Q: What does r2SCAN+rVV10 give for trigonal Cd2Cl6Sr (P-31m)?
A: The shear modulus is 12 GPa and the Young's modulus (Y) is 33 GPa.